First-principles data

HSE06 on r2SCAN+rVV10 geometries predicts that a substrate-free HfO$_{2}$ film 3 cation layers thick, cut parallel to the (101) plane of the tetragonal P42/nmc crystal (pristine surface, indexed using lattice parameters 3.6, 3.6 and 5.2 Å) (remark: not checked against measurements) has a surface energy (mean of both faces) of 1.19 J/m2, an energy relative to the bulk monoclinic (P21/c) phase of 708.2 meV per cation, an energy of the crystal that it was cut from relative to the bulk monoclinic (P21/c) phase of 154.7 meV per cation and a magnitude of the difference between its faces' vacuum levels of 0.00 eV. r2SCAN+rVV10 predicts that a free-standing (111) film of 5 cation layers cut from cubic P-43m ZrO2 (at -3% biaxial strain, bare, held to its symmetry) (remark: not checked against measurements; keeps its phase only while its symmetry is held) has a surface energy (mean of both faces, relative to the equally strained crystal) of 1.14 J/m2, an energy relative to the bulk monoclinic (P21/c) phase without strain of 441.8 meV per cation, an energy above the lowest structure found for this film of 5 meV per cation and a vacuum level at the polarization's positive face minus that at its negative face of -0.49 eV.